With r2SCAN+U+rVV10, we obtain for NH$_{4}$FeBr$_{3}$ (P1) a vibrational free energy at 50 K of 159 meV atom⁻¹, a vibrational free energy at 100 K of 155 meV atom⁻¹, a vibrational free energy at 200 K of 138 meV atom⁻¹, a vibrational free energy at 298 K of 114 meV atom⁻¹, a vibrational free energy at 600 K of 8 meV atom⁻¹ and a vibrational free energy at 1000 K of -176 meV atom⁻¹.